When Mg2LaZnHg (Cmcm, #63) is calculated with HSE06 (remark: doubtful: the cell and its end members may not have kept one structure), the energy of mixing ΔE_mix (reference states: Mg2LaZn2 and Mg2LaHg2, both in space group I4/mmm) is -3.847 meV/atom. When Mg4La2Zn3Hg (Amm2) is calculated with r2SCAN (remark: doubtful: the cell and its end members may not have kept one structure), the energy of mixing ΔE_mix (reference states: Mg2LaZn2 and Mg2LaHg2, both in space group I4/mmm) is -0.928 meV/atom.